Q: What does DFT-r2SCAN give for Sb substitution for Si at the Si-terminated NiSi2(111) ∥ Ti-terminated TiN(111) CSL interface (1 solute per 0.88 nm², 7:12 surface unit cell match, twist angle 10.9°, TiN strain -2.8% and -2.8%) (remark: not checked against measurements; an idealized interface, with no sites tried inside the TiN; the conductor would break within itself first)?
A: The energy to move a solute from a substitutional site in bulk NiSi2 to the NiSi2 fracture surface (negative if bound) is -2.53 eV.